Within HSE, ZnNaP [P63/mmc] is found to have a calculated minimum vertical band gap of 2.002 eV.
Al2SSe2 [I41md] was studied in HSE06+D3(BJ), where its calculated minimum vertical band gap equals 3.536 eV.
Within HSE, Pb2YSbO6 [C2/m] is found to have a calculated minimum vertical band gap of 3.519 eV.
Within GW (G₀W₀@r²SCAN), Zn4Cd3Se7 [R3m] is found to have a calculated minimum vertical band gap of 1.746 eV.
Experiment gives unstrained Ta2BaO6 (tetragonal, P4/mbm) a band gap of 3.8 eV. Within HISS, Ta2BaO6 [P-31m] (ε_biax = -3% in the (11-20) plane) is found to have a calculated minimum vertical band gap of 6.973 eV.
CsAuCdSe2 [Cmme] was studied in r²SCAN, where its calculated minimum vertical band gap equals 2.593 eV.
Within HSE, SnPbTeSe [P21/m] (shear strain of +2.4% between the [100] and [010] directions) is found to have a calculated minimum vertical band gap of 0.522 eV.
Within WC, Zn4SSe2Te [Pmm2] (+3.6% shear strain between [100] and [010]) is found to have a calculated minimum vertical band gap of 0.821 eV.
ZrIn2ZnN4 [I-4] was studied in GW (G₀W₀@HSE06), where its calculated minimum vertical band gap equals 3.057 eV.
Within HSE, Ag2InBS4 [I-4] is found to have a calculated minimum vertical band gap of 2.388 eV.
GeClBr [C2/m] (4 GPa) was studied in RS-DDH, where its calculated minimum vertical band gap equals 3.219 eV.
Ge2BiGaTe5 [Cm] (cell parameters taken from Ge2BiSbTe5) was studied in r²SCAN0, where its calculated minimum vertical band gap equals 1.564 eV.
Al3InP4 [Amm2] was studied in GLLB-SC, where its calculated minimum vertical band gap equals 2.585 eV.
Within GGA-PBEsol, BiFe2SbO8 [Immm] (uniaxial strain ε = +0.8% along [100]) (remark: doubtful: the gap is so narrow that the bands may be crossed or inverted) is found to have a calculated minimum vertical band gap of 0.127 eV.
Within WC, Ga2GeTe [I-42d] is found to have a calculated minimum vertical band gap of 0.150 eV.
Within MVS, ZnPtVLi [F-43m] is found to have a calculated minimum vertical band gap of 0.579 eV.